{"compound": "AlN(0001), with NH2 on three in four of the top Al atoms and NH3 on the rest, carrying the product of Ru(chd)(CO)3 → Ru(chd)(CO)2* + CO", "system": "H2 adsorbed, 1.00 nm² cell", "method": "transition-state theory on r²SCAN+rVV10", "remark": "not checked against measurements; the polar slab has an unscreened field", "Arrhenius activation energy for molecular desorption (250 °C) [eV]": 0.27, "log10 A (s⁻¹), molecular desorption, 250 °C": 15.4, "lg(k_des/s⁻¹), molecular desorption, T = 150 °C": 12.2, "lg(k_des/s⁻¹), molecular desorption, T = 250 °C": 12.8}
{"compound": "disordered RuO2/Ru(0001) with 3.8 OH nm⁻², a stand-in for ruthenium's native oxide", "system": "reaction O-H* + Hf(NMe2)4 → O-Hf(NMe2)3* + HNMe2 (Hf(NMe2)4 = tetrakis(dimethylamido)hafnium) at a full inhibitor layer of pyridine (bound by pyridine → pyridine*; 1.9 per nm²), less one molecule per cell,, 1.57 nm² cell, gas at 10 Pa", "method": "transition-state theory on r²SCAN+rVV10", "remark": "not checked against measurements; from a constrained structure, not a true saddle; one patch of a glass that a learned potential made; with estimated vibrations", "log10 k_r (reverse reaction, k_r in s⁻¹) at 250 °C": 10.6, "log10 of the probability of reaction per gas-surface collision at 250 °C": 0.0}
{"compound": "clean W(110) surface", "system": "tetrakis(dimethylamido)hafnium adsorbed on a full inhibitor layer of aniline (bound by aniline → C6H6N* + ½ H2; 2.7 per nm²), 1.48 nm² cell", "method": "r²SCAN+rVV10", "remark": "not checked against measurements", "adsorption energy for molecular (undissociated) adsorption, negative if favorable [eV]": -0.97}
{"compound": "hydroxylated monoclinic ZrO2(-111), with 4.5 bridging OH per nm², carrying the product of O-H* + MoO2(acac)2 → O-MoO2(acac)* + Hacac", "system": "reaction MoO2(acac)* + H2 → (MoO2(acac)·H2)* (with its H-H bond parted), 1.33 nm² cell", "method": "HSE06-D3(BJ)//r²SCAN+rVV10", "remark": "not checked against measurements; a lower path may exist", "E_TS − E_IS, with the adsorbed state as initial state (IS) [eV]": 1.51, "transition-state energy relative to the separated reactants [eV]": 1.32}
{"compound": "a-HfO2 with a surface OH coverage of 6.7 per nm²", "system": "reaction HfCl4 → HfCl3* + Cl* at a full inhibitor layer of 1,2-ethanedithiol (bound by ethanedithiol + OH* → C2H5S2* + H2O; 3.3 per nm²), 1.19 nm² cell", "method": "HSE06-D3(BJ)//r²SCAN+rVV10", "remark": "not checked against measurements; one patch of a glass that a learned potential made", "transition-state energy relative to the separated reactants [eV]": -0.32, "E_TS − E_IS, with the adsorbed state as initial state (IS) [eV]": 0.95, "shift of the transition-state energy by the inhibitor, inhibited less uninhibited surface, each at its best site [eV]": 2.05, "reaction energy from the separated reactants to the adsorbed products [eV]": -0.73}
{"compound": "amorphous WO3 with 4.1 OH/nm² (model of the native oxide on W)", "system": "reaction O-H* + Mo(MeCp)(CO)2(NO) → O-Mo(CO)2(NO)* + MeCpH (Mo(MeCp)(CO)2(NO) = dicarbonyl(methylcyclopentadienyl)(nitrosyl)molybdenum), 1.46 nm² cell, gas at 10 Pa", "method": "transition-state theory on HSE06-D3(BJ)//r²SCAN+rVV10", "remark": "r2SCAN+rVV10 missed its lab check on sticking probabilities; a lower path may exist; one patch of a glass that a learned potential made", "activation energy of the reaction from the adsorbed state, from the local Arrhenius slope at 250 °C [eV]": 0.56, "log10 k_fwd (k_fwd in s⁻¹, adsorbed reactant) at 250 °C": 7.2, "log10 k_r (reverse reaction, k_r in s⁻¹) at 250 °C": 8.6, "log10 of the probability of reaction per gas-surface collision at 250 °C": -4.6}
{"compound": "clean Ru(0001) surface", "system": "reaction NiCp2 → C10H9Ni* + H* (by C-H scission; NiCp2 = bis(cyclopentadienyl)nickel) at a full inhibitor layer of (dimethylamino)trimethylsilane (bound by SiMe3(NMe2) → SiC5H14N* + ½ H2; 1.9 per nm²), less one molecule per cell,, 1.57 nm² cell", "method": "rev-vdW-DF2//r²SCAN+rVV10", "remark": "not checked against measurements", "reaction energy from the separated reactants to the adsorbed products [eV]": -3.85}
{"compound": "Ge(100)-2×1:H, with a single H on every dimer atom", "system": "reaction PCl3 → PCl2* + Cl*, 1.28 nm² cell, gas at 10 Pa", "method": "transition-state theory on r²SCAN+rVV10", "remark": "this method missed its lab check on sticking probabilities; a structure isn't fully relaxed; an approximate top, which may be no true saddle; other bonds change too; the product can fall back, so it assumes a further step that takes 1 s; the saddle may be that of another motion", "log10(r_net / s⁻¹) per site at 150 °C, competing reactions neglected": -13.1, "log10(r_net / s⁻¹) per site at 250 °C, competing reactions neglected": -10.6, "log10(r_net / s⁻¹) per site at 350 °C, competing reactions neglected": -9.7, "log10(r_net / s⁻¹) per site at 450 °C, competing reactions neglected": -9.9}
{"compound": "amorphous Al2O3 with 7.2 OH per nm² plus the O-MoO2Br* groups left by O-H* + MoO2Br2 → O-MoO2Br* + HBr", "system": "reaction MoO2Br* + H2 → MoHOBr(OH)*, 1.11 nm² cell, gas at 10 Pa", "method": "transition-state theory on optB88-vdW//r²SCAN+rVV10", "remark": "not checked against measurements; one patch of a glass that a learned potential made; the product can fall back, so it assumes a further step that takes 1 s; the slab has a lower form; with estimated vibrations", "log10(r_net / s⁻¹) per site at 150 °C, competing reactions neglected": -17.9, "log10(r_net / s⁻¹) per site at 250 °C, competing reactions neglected": -16.5, "log10(r_net / s⁻¹) per site at 350 °C, competing reactions neglected": -15.6, "log10(r_net / s⁻¹) per site at 450 °C, competing reactions neglected": -15.1}
{"compound": "clean Mo(110) surface", "system": "reaction MoO2Cl2 → MoOCl2* + O* at a full inhibitor layer of pyridine (bound by pyridine → C5H4N* + ½ H2; 4.6 per nm²), 1.54 nm² cell", "method": "optB88-vdW//r²SCAN+rVV10", "remark": "not checked against measurements; other bonds change too; the inhibitors move aside, over an unknown barrier; the top may be a constrained point on the way into the layer; the top may be too high", "transition-state energy relative to the separated reactants [eV]": -0.32, "shift of the transition-state energy by the inhibitor, inhibited less uninhibited surface, each at its best site [eV]": 4.31}
{"compound": "a-TiO2 with a surface OH coverage of 4.1 per nm²", "system": "reaction O-H* + Ru(EtCp)(dmpd) → O-Ru(dmpd)* + EtCpH (Ru(EtCp)(dmpd) = (2,4-dimethylpentadienyl)(ethylcyclopentadienyl)ruthenium), 1.46 nm² cell, gas at 10 Pa", "method": "transition-state theory on HSE06-D3(BJ)//r²SCAN+rVV10", "remark": "r2SCAN+rVV10 missed its lab check on sticking probabilities; one patch of a glass that a learned potential made", "log10(r_net / s⁻¹) per site at 150 °C, competing reactions neglected": -13.8, "log10(r_net / s⁻¹) per site at 250 °C, competing reactions neglected": -7.8, "log10(r_net / s⁻¹) per site at 350 °C, competing reactions neglected": -5.0, "log10(r_net / s⁻¹) per site at 450 °C, competing reactions neglected": -4.0}
{"compound": "bare Cu(111)", "system": "reaction [C3H7O]* + HfCp(NMe2)3 → NMe2* + [C3H7O]Hf(C5H5)(NMe2)2 (HfCp(NMe2)3 = (cyclopentadienyl)tris(dimethylamido)hafnium) at a full inhibitor layer of isopropanol (bound by iPrOH → C3H7O* + ½ H2; 3.4 per nm²), 1.48 nm² cell, gas at 10 Pa", "method": "transition-state theory on optB88-vdW//r²SCAN+rVV10", "remark": "not checked against measurements; an unconfirmed saddle; with estimated vibrations", "log10(r_net / s⁻¹) per site at 150 °C, competing reactions neglected": -13.9, "log10(r_net / s⁻¹) per site at 250 °C, competing reactions neglected": -11.8, "log10(r_net / s⁻¹) per site at 350 °C, competing reactions neglected": -10.3}
{"compound": "wurtzite CoO(0001) with 5.7 bridging OH per nm² (a model of cobalt's native oxide)", "system": "reaction RuCpEt(CO)2 → C9H9O2Ru* + H* (by C-H scission; RuCpEt(CO)2 = dicarbonyl(cyclopentadienyl)(ethyl)ruthenium), 1.40 nm² cell, gas at 10 Pa", "method": "transition-state theory on r²SCAN+rVV10", "remark": "this method missed its lab check on sticking probabilities; a by-product's leaving isn't counted; a lower path may exist; the product can fall back, so it assumes a further step that takes 1 s; with estimated vibrations", "log10(r_net / s⁻¹) per site at 150 °C, competing reactions neglected": -8.0, "log10(r_net / s⁻¹) per site at 250 °C, competing reactions neglected": -9.3, "log10(r_net / s⁻¹) per site at 350 °C, competing reactions neglected": -10.2, "log10(r_net / s⁻¹) per site at 450 °C, competing reactions neglected": -10.8}
{"compound": "bare Co(0001)", "system": "reaction MoCl5 → MoCl5* (between the inhibitors) at a full inhibitor layer of ethanol (bound by EtOH → C2H5O* + ½ H2; 5.4 per nm²), 1.47 nm² cell", "method": "rev-vdW-DF2//r²SCAN+rVV10", "remark": "not checked against measurements; the adsorbed precursor is ionized, so this holds only at about one per cell; the inhibitors move aside, over an unknown barrier; the top may be a constrained point on the way into the layer", "E_TS − E_IS, with the adsorbed state as initial state (IS) [eV]": 0.54}
{"compound": "bare Pt(111)", "system": "MoCl5 adsorbed on a full inhibitor layer of pyridine (bound by pyridine → C5H4N* + ½ H2; 4.2 per nm²), less one molecule per cell,, 1.67 nm² cell", "method": "optB88-vdW//r²SCAN+rVV10", "remark": "not checked against measurements; the inhibitors move aside, over an unknown barrier", "adsorption energy for molecular (undissociated) adsorption, negative if favorable [eV]": -1.76}
{"compound": "Si0.5Ge0.5(100)-(2×1), with one H on each dimer atom", "system": "GeCl4 adsorbed, 1.22 nm² cell", "method": "rev-vdW-DF2//r²SCAN+rVV10", "remark": "not checked against measurements; one random arrangement of the alloy", "adsorption energy for molecular (undissociated) adsorption, negative if favorable [eV]": -0.32}
{"compound": "methylated amorphous SiO2 (a model of SiOCH), with 2.8 Si-CH3 and 1.4 OH per nm², carrying the product of O-H* + Mo(NMe2)4 → O-Mo(NMe2)3* + HNMe2", "system": "reaction Mo(NMe2)3* + H2 → MoH(NMe2)2* + HNMe2, 1.45 nm² cell, gas at 10 Pa", "method": "transition-state theory on r²SCAN+rVV10", "remark": "not checked against measurements; a structure isn't fully relaxed; one patch of a glass that a learned potential made; the reference surface isn't in its lowest form; the reference surface relaxed to a lower form; the slab may have a lower form", "log10 k_r (reverse reaction, k_r in s⁻¹) at 250 °C": 4.3, "Arrhenius activation energy for product desorption into the gas phase at 250 °C [eV]": 0.74, "log10 of the prefactor of desorption of the gaseous product in s⁻¹ at 250 °C": 17.3, "lg(k_des/s⁻¹) for gaseous product desorption, T = 250 °C": 10.2}
{"compound": "distorted bare cubic TaN(100) surface", "system": "reaction [C4H9O3P]H* + MoCl5 → [C4H9O3P]MoCl4* + HCl at a full inhibitor layer of butylphosphonic acid (bound by BuPO3H2 → PC4H10O3* + ½ H2; 5.2 per nm²), 1.54 nm² cell", "method": "r²SCAN+rVV10", "remark": "the ideal slab's distortion is peculiar to this cell", "d(H–Cl) of the reacting pair at the TS [Å]": 1.32, "d(Mo–O) of the reacting pair at the TS [Å]": 2.72, "d(O–H) of the reacting pair at the TS [Å]": 2.71, "d(Mo–Cl) of the reacting pair at the TS [Å]": 2.55}
{"compound": "bare WC(0001), ending in W", "system": "reaction Hf(NMe2)4 → C8H23HfN4* + H* (by C-H scission; Hf(NMe2)4 = tetrakis(dimethylamido)hafnium) at a full inhibitor layer of aniline (bound by aniline → C6H6N* + ½ H2; 3.4 per nm²), 0.88 nm² cell, gas at 10 Pa", "method": "transition-state theory on optB88-vdW//r²SCAN+rVV10", "remark": "not checked against measurements; crowded by its periodic images; from a constrained structure, not a true saddle; the final products' energy is unknown; the layer has a lower form; with estimated vibrations", "log10(r_net / s⁻¹) per site at 150 °C, competing reactions neglected": -17.7, "log10(r_net / s⁻¹) per site at 250 °C, competing reactions neglected": -15.6, "log10(r_net / s⁻¹) per site at 350 °C, competing reactions neglected": -14.2}
{"compound": "TiN(111), with a full layer of O in the places of the next N, and H on one O in three", "system": "reaction O-H* + WCl5 → O-WCl4* + HCl, 0.93 nm² cell", "method": "optB88-vdW//r²SCAN+rVV10", "remark": "not checked against measurements; other bonds change too", "reaction energy from the separated reactants to the adsorbed products [eV]": -0.66, "net reaction energy with reactants and products at infinite separation [eV]": -0.50, "energy cost of desorbing the volatile by-product [eV]": 0.16}
{"compound": "clean C54-TiSi2(001) surface", "system": "reaction C5H7O2* + H2 → Hacac + H* at a full inhibitor layer of acetylacetone (enol) (bound by Hacac → C5H7O2* + H*; 2.6 per nm²), 1.57 nm² cell, gas at 10 Pa", "method": "transition-state theory on rev-vdW-DF2//r²SCAN+rVV10", "remark": "r2SCAN+rVV10 missed its lab check on layers' densities and losses; from a constrained structure, not a true saddle; the slab has a lower form; with estimated vibrations", "activation energy of the reaction from the adsorbed state, from the local Arrhenius slope at 250 °C [eV]": 0.93, "log10 k_fwd (k_fwd in s⁻¹, adsorbed reactant) at 250 °C": 1.9, "log10 of the probability of reaction per gas-surface collision at 250 °C": -20.7}
{"compound": "amorphous MoO3 with 4.1 OH per nm² (a model of molybdenum's native oxide)", "system": "Mo(C6H6)2 adsorbed, 1.46 nm² cell", "method": "transition-state theory on r²SCAN+rVV10", "remark": "not checked against measurements; a structure isn't fully relaxed; one patch of a glass that a learned potential made", "Arrhenius activation energy for molecular desorption (250 °C) [eV]": 2.26, "log10 A (s⁻¹), molecular desorption, 250 °C": 17.5, "lg(k_des/s⁻¹), molecular desorption, T = 150 °C": -9.4, "lg(k_des/s⁻¹), molecular desorption, T = 250 °C": -4.3, "lg(k_des/s⁻¹), molecular desorption, T = 350 °C": -0.8, "lg(k_des/s⁻¹), molecular desorption, T = 450 °C": 1.7}
{"compound": "a-Si2N2O surface with 1.7 NH2 nm⁻², 3.4 OH nm⁻² and 3.4 NH nm⁻²", "system": "bis(ethylcyclopentadienyl)ruthenium adsorbed on a full inhibitor layer of (dimethylamino)trimethylsilane (bound by SiMe3(NMe2) + H* → SiC3H9* + C2H7N; 2.5 per nm²), 1.18 nm² cell", "method": "rev-vdW-DF2//r²SCAN+rVV10", "remark": "not checked against measurements; one patch of a glass that a learned potential made; the slab has a lower form", "adsorption energy for molecular (undissociated) adsorption, negative if favorable [eV]": -0.59}
{"compound": "silicon (100)-(2×1) surface in which every dimer carries one NH2 group and one hydrogen atom (NH2 always on the same side of the row)", "system": "reaction N-H* + HfCp(NMe2)3 → N-Hf(C5H5)(NMe2)2* + HNMe2 (HfCp(NMe2)3 = (cyclopentadienyl)tris(dimethylamido)hafnium), 1.18 nm² cell, gas at 10 Pa", "method": "transition-state theory on ωB97M-V//r²SCAN+rVV10", "remark": "r2SCAN+rVV10 missed its lab check on sticking probabilities", "log10(r_net / s⁻¹) per site at 150 °C, competing reactions neglected": -1.8, "log10(r_net / s⁻¹) per site at 250 °C, competing reactions neglected": -2.4, "log10(r_net / s⁻¹) per site at 350 °C, competing reactions neglected": -2.8, "log10(r_net / s⁻¹) per site at 450 °C, competing reactions neglected": -3.1}